Computed values

amorphous InGaZnO4 (cooled at 270 K/ps), Zn atom (bonded to 5 O at 1.99 to 2.20 Å), defect-free, quenched sample 7
functional: r2SCAN
remark: such values missed their lab check; a learned potential made the glass
⁶⁷Zn quadrupolar coupling constant C_Q: 22.2 MHz
η (EFG): 0.51

LaPdSn (P-62m), r2SCAN structure
functional: PBEsol
ballistic conductance per unit area across the (0001) plane: 0.228 ×10¹⁵ S/m²
ballistic conductance per unit area across the (10-10) plane: 0.114 ×10¹⁵ S/m²
ballistic conductance per unit area across the (11-20) plane: 0.115 ×10¹⁵ S/m²
ballistic conductance per unit area across the (10-11) plane: 0.217 ×10¹⁵ S/m²

the reactant complex of the gas-phase ligand exchange RhCl(CO)2 + BH3 → RhH(CO)2 + BH2Cl, singlet
functional: PBE0-D3(BJ)//ωB97X-D3(BJ)
remark: not checked against measurements
H − H(separated reactants) at 298 K: -94.8 kJ/mol

centrosymmetric orthorhombic (Pbcn) HfO2 with Lu dopants on 3.12% and Ta dopants on 3.12% of the metal sites, fully relaxed, single Hf30LuTaO64 SQS
functional: HSE06 on r2SCAN+rVV10 geometries
remark: not checked against measurements
ΔE_HOMO relative to the polar Pca2_1 phase, aligned at the anions: -0.37 eV
conduction-band-minimum shift from the polar Pca21 phase's value, anion-aligned: 0.23 eV

gaseous VH⁻, quartet, anion of: vanadium monohydride
functional: ωB97X-D3(BJ)
zero-point energy: 0.082 eV
harmonic vibrational frequency: 1327 cm-1

electron-impact dissociative attachment of RuOBr gas forming RuBr and O⁻
functional: PBE0-D3(BJ)//ωB97X-D3(BJ)
remark: not checked against measurements; a ground state's spin is unsure
thermochemical threshold at 0 K: 3.16 eV

fluorinated monoclinic HfO2(-111) with a surface F density of 18.3 × 10¹⁴ cm⁻², C atom (bonded to 3 F and C; one of 2 alike) of intact adsorbed hexafluoroacetylacetone (enol), adsorbed at an areal density of 0.76/nm²
functional: PBEsol ΔSCF on r2SCAN+rVV10 geometries
remark: not checked against measurements; the surface is metastable, as it has a lower form; a bond of the surface opens
C 1s XPS chemical shift vs. gas-phase Hhfac (reference C bound to 3 F and C, heavy-neighbor distances 1.32, 1.34, 1.35 and 1.54 Å): -0.16 eV

amorphous SiO2 with 4.1 OH per nm², reaction Ru(C6H6)(chd) → Ru(C6H6)* + chd (with further changes of bonds; Ru(C6H6)(chd) = (benzene)(1,3-cyclohexadiene)ruthenium), 1.45 nm² cell
functional: rev-vdW-DF2//r2SCAN+rVV10
remark: not checked against measurements; one patch of a glass that a learned potential made; the slab has a lower form
reaction energy from the separated reactants to the separated products, with the surface annealed: 1.14 eV

4H-SiC (P63mc), interstitial H, 4H polytype, charge 0, spin 1/2, about C3v symmetry
functional: DD-PBE0 on HSE06 geometries
remark: this charge is never the stable one
spin population summed over all C atoms: 0.36 electrons
spin population summed over all H atoms: 0.46 electrons
spin population summed over all Si atoms: 0.18 electrons

amorphous In-Ga-Zn oxide (In:Ga:Zn = 10:1:1), O atom (bonded to 3 In and 1 Zn; 3.06 Å from the defect) at interstitial H (charge -1; as H on metal; nearest metals In at 1.7 Å, In at 2.2 Å, Zn at 2.3 Å, Zn at 3.4 Å and In at 3.5 Å)
functional: r2SCAN
remark: not checked against measurements; a learned potential made the glass; usually not the lowest form at this charge; includes a lasting rearrangement of the glass; without the cell's charged background, about 0.2 eV higher per unit of positive charge; with the core hole its sign may differ
ΔE_B(O 1s, initial state) with respect to the pristine-film O average: -0.34 eV
O 1s binding energy shift in the initial-state approximation, relative to the same atom without the defect: 0.17 eV

amorphous In-Ga oxide (In:Ga = 1:1), O atom (bonded to 1 In and 2 Ga; to 2 In and 2 Ga without the defect; 2.22 Å from the defect) at interstitial H (charge -1; as a hydroxyl; nearest metals Ga at 2.4 Å, In at 2.6 Å, In at 2.7 Å, Ga at 2.8 Å and Ga at 2.9 Å)
functional: r2SCAN
remark: such values missed their lab check; a learned potential made the glass; the structure isn't a minimum in HSE06; metals trap two of the electrons, and in HSE06 such forms are almost never as stable as charge +1; includes a lasting rearrangement of the glass
¹⁷O quadrupole coupling constant (C_Q): -2.35 MHz
η (EFG): 0.72

α-AlF3(01-12) at its fivefold site, reaction Al* + 3 F* + 2 CH4(g) → Al vacancy + AlF(CH3)2(g) + 2 HF(g) at a top Al atom (originally bonded to 5 F), 1.92 nm² cell
functional: RPBE//r2SCAN+rVV10
remark: r2SCAN+rVV10 missed its lab check on which materials etch
overall ΔE per removed atom: 6.78 eV

bare (100) face of W, one impact of a neutral 8 eV He atom, incident along the normal, on a line that passes 0.55 Å from W at the top and 1.49 Å from W 1.5 Å below the top, slab at 0 K, at the moment of the greatest force on the projectile
functional: PBEsol on r2SCAN geometries
remark: not checked against measurements; one trajectory, not a mean
PE vs. resting slab + distant projectile: 6.52 eV

OH adsorbate on a distorted, bare cubic TaN(100) slab, intact molecule, surface coverage 0.65 nm^-2
functional: RPA@PBEsol//r2SCAN+rVV10
remark: not checked against measurements; the thin slab distorts; the surface is metastable, as it has a lower form
adsorption energy, defined as E(adsorbate/surface) − E(surface) − E(free adsorbate): -4.18 eV

a-Ga-Zn-O (cation ratio Ga:Zn = 2:1), O atom (bonded to 3 Ga; 2.50 Å from the defect) at an O vacancy holding one H (charge +1; as H on metal; the missing O was bonded to 3 Ga; nearest metals Ga at 1.8 Å, Ga at 2.0 Å, Ga at 2.3 Å, Ga at 3.3 Å and Zn at 3.4 Å)
functional: LAK on r2SCAN geometries
remark: such values missed their lab check; a learned potential made the glass
¹⁷O quadrupole coupling constant (C_Q): 5.10 MHz

2H-WSe2 (P63/mmc), Cl on Se's site next to N on Se's site, 2H polytype, at the measured lattice, charge 0, atom: N with 3 W at 2.00 Å, part of the defect
functional: r2SCAN
ground-state q_Bader(N): -1.27 e

Mn at the Σ19 (116)[1-10] symmetric tilt grain boundary in bcc Mo, 1 solute atom per 0.61 nm²
functional: RPBE
remark: only its sign in r2SCAN was checked against measurements
Δ(2γ_int) per solute atom in the Rice-Wang model, solute in the as-cleaved position (negative = embrittling): 0.18 eV

Te on Se's site in free-standing monolayer 1T-PtSe2
functional: HSE06
remark: a hybrid suits the metal reservoir poorly; not checked against measurements
q = 0 formation energy w.r.t. solid Te and solid Se: 0.14 eV

wurtzite Al0.67Sc0.33N with Ti on 8.33% of the cation sites and C on 8.33% of the anion sites, fully relaxed, single Al28Sc16Ti4C4N44 SQS
functional: HSE06
remark: the same calculation in r2SCAN+rVV10 missed its lab check
electromechanical coupling coefficient k_t²: 25.3 %

the reaction TiCl4* + AlI2* → AlClI2* + TiCl3* on Al-terminated γ-TiAl(110)
functional: harmonic transition-state theory on optB88-vdW//rev-vdW-DF2
remark: the same calculation in rev-vdW-DF2 missed its lab check on barriers; further bonds break past the saddle
log10 of the forward reaction rate per site in s⁻¹ at unit coverages and 200 °C: 8.4
log10 of the forward reaction rate per site in s⁻¹ at unit coverages and 300 °C: 9.2
log10 of the forward reaction rate per site in s⁻¹ at unit coverages and 400 °C: 9.8
common logarithm of the rate constant of the back reaction in s⁻¹ per site, at 300 °C and unit coverages: 11.8

Ru (Fm-3m), Ru vacancy at the intrinsic (111) stacking fault, relative to the bulk site
functional: RPBE on rescaled r2SCAN geometries (VASP)
remark: not checked against measurements
segregation energy in a hexagonally stacked layer 1.1 Å from the fault centre: 0.046 eV
relative energy of the site with local cubic stacking at a distance of 3.2 Å from the middle of the fault: -0.043 eV
relative energy of the site with local cubic stacking at a distance of 5.4 Å from the middle of the fault: -0.082 eV

ligand-exchange pathway from BCl3 + Zn(C2H5)2 to BCl2CH2CH3 + Zn(C2H5)Cl in the gas phase
functional: PW6B95-D3(BJ)//ωB97X-D3(BJ)
remark: not checked against measurements
enthalpy of the singlet transition state relative to the separated reactants at 298 K: 10.5 kJ/mol

the reaction cyclo[CH2CH2CH2CH2CH2CH]* → cyclo[CH2CH2CH2CH2CHCH]* + H* on Ru/Si-terminated CsCl-type RuSi(110)
functional: rev-vdW-DF2
remark: not checked against measurements
energy change of the surface reaction, each species adsorbed on its own: 0.07 eV

gaseous B(NMe2)2, name: bis(dimethylamido)boron
functional: binary-encounter-Bethe (BEB) theory on Hartree-Fock orbitals with an ωB97M-V threshold
remark: not checked against measurements
electron-impact total ionization cross section (TICS) at 50 eV: 16.2 Å²
electron-impact total ionization cross section (TICS) at 70 eV: 17.3 Å²
electron-impact total ionization cross section (TICS) at 100 eV: 16.9 Å²
electron-impact total ionization cross section (TICS) at 200 eV: 13.4 Å²
electron-impact total ionization cross section (TICS) at 500 eV: 7.88 Å²
electron-impact total ionization cross section (TICS) at 1000 eV: 4.78 Å²